Relaxed structures from a DFT study of Si on Mg's site in MgZn7Se8 (F-43m)

They can include metastable forms and reference structures, such as a clean host or a free molecule. Learned potentials proposed many of the starting structures, and made any amorphous part.

A periodic cell (Mg3Se32SiZn28), relaxed in DD-RSH-CAM:
64
Lattice="0 11.4043 0 -11.4043 0 0 0 0 11.4043" pbc="T T T"
Zn -5.732 0.001 0.001
Zn 0 5.673 0.001
Zn -2.849 8.556 0.009
Zn -8.626 2.779 0.115
Zn -2.839 2.867 0.082
Zn -8.538 8.566 0.083
Se -10.103 1.302 1.307
Se -4.298 1.436 1.433
Se -9.969 7.108 1.433
Se -1.351 10.054 1.414
Se -7.154 4.251 1.452
Se -1.396 4.277 1.467
Se -4.25 7.155 1.45
Se -7.128 10.009 1.467
Zn -8.628 0.11 2.784
Zn -11.295 2.778 2.784
Zn -2.832 0.083 2.854
Zn -5.709 2.878 2.877
Zn -8.527 5.697 2.877
Zn -2.838 5.712 2.856
Zn -11.324 8.573 2.854
Zn -5.693 8.569 2.856
Se -7.162 1.46 4.247
Se -9.945 4.244 4.247
Se -1.428 7.188 4.226
Se -4.216 9.978 4.227
Se -1.397 1.465 4.276
Se -4.259 4.296 4.29
Se -7.11 7.147 4.291
Se -9.941 10.008 4.276
Zn -8.534 2.871 5.708
Zn -2.837 2.859 5.71
Zn -5.69 5.716 5.719
Mg -0.005 5.695 5.687
Zn -8.547 8.569 5.71
Zn -2.843 8.562 5.692
Mg -5.71 11.4 5.686
Zn -0.006 11.4 5.679
Se -9.976 1.429 7.113
Se -4.263 1.459 7.143
Se -7.114 4.292 7.146
Se -9.947 7.143 7.143
Se -4.261 7.144 7.141
Se -1.418 9.987 7.111
Se -1.428 4.235 7.18
Se -7.17 9.978 7.181
Zn -2.872 0.011 8.539
Zn -11.395 8.534 8.541
Zn -8.556 0.065 8.576
Zn -11.34 2.848 8.575
Zn -5.704 2.85 8.573
Zn -8.556 5.702 8.573
Zn -2.845 5.691 8.561
Zn -5.715 8.56 8.562
Se -1.392 1.424 10.032
Se -7.137 1.46 10.009
Se -4.224 4.232 9.973
Se -9.946 4.268 10.008
Se -1.412 7.106 9.988
Se -7.173 7.181 9.973
Se -9.981 10.014 10.033
Se -4.299 9.993 9.988
Si -0.887 10.517 10.507
Mg -5.705 5.7 11.397

A periodic cell (Mg3Se32SiZn28, charge +1, net moment 1 μB), relaxed in DD-RSH-CAM:
64
Lattice="0 11.4043 0 -11.4043 0 0 0 0 11.4043" pbc="T T T"
Zn -8.558 2.843 0.001
Zn -2.894 2.875 0.04
Mg -5.684 5.719 0.004
Zn -0.005 5.684 0.003
Zn -8.529 8.507 0.036
Zn -5.718 11.395 0.004
Se -1.3 10.103 1.302
Se -4.295 1.424 1.423
Se -7.152 4.25 1.439
Se -1.431 4.274 1.429
Se -9.98 7.109 1.422
Se -4.208 7.196 1.429
Se -7.132 9.973 1.429
Se -10.004 1.407 1.477
Zn -2.827 0.058 2.824
Zn -2.851 5.721 2.848
Zn -11.347 8.576 2.824
Zn -5.684 8.553 2.848
Zn -5.71 2.862 2.861
Zn -0.04 2.879 2.897
Zn -8.543 5.691 2.86
Zn -8.53 11.367 2.892
Se -1.432 7.195 4.206
Se -4.209 9.972 4.206
Se -1.425 1.423 4.291
Se -7.154 1.455 4.256
Se -9.948 4.251 4.259
Se -4.268 4.287 4.268
Se -7.115 7.13 4.266
Se -9.979 9.977 4.29
Zn -8.561 2.841 5.719
Zn -2.863 2.861 5.71
Zn -5.704 5.696 5.701
Mg -0.008 5.72 5.683
Zn -8.54 8.536 5.705
Zn -2.852 8.552 5.682
Mg -5.682 11.399 5.682
Zn -0.006 11.395 5.714
Se -9.988 1.41 7.146
Se -7.13 4.27 7.128
Se -4.268 7.129 7.113
Se -7.15 9.958 7.147
Se -1.431 9.972 7.128
Se -4.255 1.454 7.156
Se -1.442 4.249 7.153
Se -9.947 7.144 7.151
Zn -2.864 5.689 8.542
Zn -5.708 8.535 8.538
Zn -0.04 8.505 8.524
Zn -2.892 11.364 8.53
Zn -11.402 2.843 8.556
Zn -5.721 2.84 8.561
Zn -8.558 5.683 8.557
Zn -8.558 11.393 8.555
Se -4.258 4.246 9.949
Se -7.154 7.145 9.948
Se -7.149 1.411 9.988
Se -1.471 1.402 10.002
Se -9.986 4.256 9.986
Se -1.425 7.107 9.978
Se -10.002 9.922 9.995
Se -4.294 9.975 9.977
Si -11.327 0.074 11.327
Zn -2.824 8.577 11.346

A periodic cell (Mg3Se32SiZn28, charge +1, net moment 1 μB), relaxed in HSE06:
64
Lattice="0 11.4043 0 -11.4043 0 0 0 0 11.4043" pbc="T T T"
Zn -2.904 2.886 0.039
Mg -5.693 5.717 0.01
Zn -0.007 5.691 0.002
Zn -8.523 8.505 0.039
Zn -5.717 11.399 0.001
Se -1.33 10.079 1.332
Se -4.301 1.432 1.426
Se -7.174 4.235 1.445
Se -1.435 4.282 1.429
Se -9.976 7.108 1.426
Se -4.207 7.201 1.444
Se -7.127 9.973 1.429
Se -10.006 1.402 1.46
Zn -2.846 0.06 2.838
Zn -11.349 8.563 2.837
Zn -5.723 2.856 2.862
Zn -0.054 2.869 2.882
Zn -8.552 5.686 2.863
Zn -2.857 5.715 2.857
Zn -5.694 8.551 2.858
Zn -8.539 11.355 2.882
Se -7.178 1.455 4.243
Se -9.954 4.231 4.243
Se -1.444 7.202 4.207
Se -4.207 9.964 4.208
Se -1.43 1.428 4.294
Se -4.278 4.284 4.268
Se -7.122 7.13 4.269
Se -9.981 9.978 4.294
Mg -5.692 0.001 5.685
Zn -8.569 2.839 5.717
Zn -2.868 2.862 5.711
Zn -5.708 5.698 5.703
Mg -0.003 5.717 5.685
Zn -8.545 8.541 5.71
Zn -2.851 8.557 5.696
Zn -0.009 11.398 5.716
Se -9.994 1.414 7.146
Se -7.135 4.272 7.123
Se -4.273 7.135 7.114
Se -1.429 9.977 7.137
Se -4.25 1.461 7.165
Se -1.452 4.245 7.159
Se -9.946 7.158 7.164
Se -7.164 9.956 7.159
Zn -2.866 5.696 8.541
Zn -5.713 8.543 8.541
Zn -0.033 8.519 8.539
Zn -2.887 11.373 8.538
Zn -8.561 0 8.557
Zn -5.723 2.847 8.555
Zn -0.005 2.847 8.557
Zn -8.561 5.684 8.554
Se -4.258 4.248 9.94
Se -7.162 7.15 9.94
Se -7.143 1.415 9.984
Se -1.49 1.438 9.994
Se -9.993 4.265 9.984
Se -1.428 7.113 9.974
Se -9.971 9.92 9.995
Se -4.295 9.979 9.974
Si -11.354 0.055 11.337
Zn -2.84 8.567 11.347
Zn -8.565 2.843 11.386

A periodic cell (Mg3Se32SiZn28, charge +1, net moment 1 μB), relaxed in DD-RSH-CAM:
64
Lattice="0 11.4043 0 -11.4043 0 0 0 0 11.4043" pbc="T T T"
Zn -2.91 2.896 0.04
Mg -5.697 5.712 0.014
Zn -0.004 5.695 0.002
Zn -8.513 8.499 0.041
Zn -5.712 11.402 0.002
Se -1.326 10.083 1.332
Se -10.028 1.38 1.431
Se -4.299 1.434 1.429
Se -7.173 4.236 1.438
Se -1.435 4.286 1.428
Se -9.974 7.109 1.429
Se -4.217 7.191 1.44
Se -7.123 9.974 1.428
Zn -2.848 0.057 2.84
Zn -11.352 8.562 2.839
Zn -5.727 2.854 2.862
Zn -0.057 2.861 2.873
Zn -8.554 5.682 2.863
Zn -2.857 5.716 2.861
Zn -5.693 8.552 2.862
Zn -8.547 11.352 2.872
Se -7.179 1.445 4.245
Se -9.964 4.23 4.245
Se -1.438 7.195 4.219
Se -4.214 9.97 4.22
Se -1.43 1.425 4.295
Se -4.281 4.282 4.268
Se -7.124 7.127 4.269
Se -9.983 9.978 4.294
Mg -5.696 0.004 5.682
Zn -8.572 2.837 5.715
Zn -2.866 2.863 5.71
Zn -5.706 5.701 5.704
Mg -0.001 5.713 5.681
Zn -8.544 8.542 5.709
Zn -2.846 8.562 5.702
Zn -0.007 11.401 5.719
Se -7.136 4.271 7.119
Se -4.271 7.138 7.116
Se -1.423 9.982 7.146
Se -9.995 1.414 7.153
Se -4.258 1.454 7.155
Se -1.446 4.255 7.15
Se -9.953 7.15 7.154
Se -7.154 9.962 7.15
Zn -2.862 5.701 8.543
Zn -5.709 8.546 8.543
Zn -0.023 8.522 8.543
Zn -2.884 11.382 8.542
Zn -5.722 2.849 8.553
Zn -0.007 2.852 8.555
Zn -8.558 5.686 8.551
Zn -8.556 11.402 8.555
Se -4.268 4.261 9.945
Se -7.149 7.14 9.944
Se -7.142 1.415 9.983
Se -1.486 1.446 10.005
Se -9.994 4.266 9.982
Se -1.426 7.117 9.977
Se -9.962 9.924 10.007
Se -4.291 9.981 9.977
Si -11.367 0.043 11.328
Zn -8.57 2.839 11.38
Zn -2.84 8.567 11.355
